Computed values

| crystal | theory | density [g/cm³] | energy above competing phases [meV/atom] | cohesive energy [eV/atom] |
|---|---|---|---|---|
| rhombohedral copper scandium oxide | DFT-r2SCAN | 4.59 | 10 | 5.99 |